La3SbO3 in P-1, Ge incorporated on the Sb sublattice, 1/4 substitution
functional: r2SCAN+D3(BJ)
remark: doubtful
substitution energy: 1.61 eV

Ir2NiGa in Fm-3m, Pt incorporated on the Ir sublattice, 1/16 substitution
functional: OFR2
remark: doubtful: it includes the strain energy of another functional's geometry
substitution energy: -0.30 eV

SiGe in Pnnm, Sb substituting for Ge, 1 in 16
functional: HSE06
remark: doubtful: it includes the strain energy of another functional's geometry
substitution energy: 1.25 eV

TiAl2 in Cmmm, Li substituting for Al (site 1 of 3), 1 in 24
functional: SevenNet-l3i5 (machine-learned potential)
substitution energy: 0.81 eV

1T-hafnium disulfide in P-3m1, Ir incorporated on the Hf sublattice, 1/9 substitution
functional: LDA
remark: doubtful: it includes the strain energy of another functional's geometry
substitution energy: 4.70 eV

ordered PtS0.5SeTe0.5 in Cm, N incorporated on the S sublattice (site 1 of 2), 1/6 substitution
functional: rVV10
substitution energy: 3.57 eV

HfZrTaSi6 in P2, Nb incorporated on the Ta sublattice, 1/4 substitution
functional: HSE06
remark: doubtful: it includes the strain energy of another functional's geometry
substitution energy: -0.21 eV

PtPd3Bi8 in R-3, Cd incorporated on the Bi sublattice (next to 1 Bi and 3 Pd), 1/16 substitution
functional: r2SCAN
substitution energy: 0.37 eV

kesterite-type CZTSe, As incorporated on the Sn sublattice, 1/5 substitution
functional: r2SCAN
substitution energy: 1.56 eV

Ca2CuO3 (dicalcium cuprate) in Immm, Na incorporated on the Ca sublattice, 1/10 substitution
functional: HSE06
substitution energy: 2.93 eV

Y3Sc2InN6 in Cm, Ti incorporated on the Y sublattice (site 2 of 3), 1/6 substitution
functional: LDA
remark: doubtful: it includes the strain energy of another functional's geometry
substitution energy: 0.34 eV

zincblende gallium nitride in F-43m, Br incorporated on the N sublattice, 1/16 substitution
functional: r2SCAN
substitution energy: 5.74 eV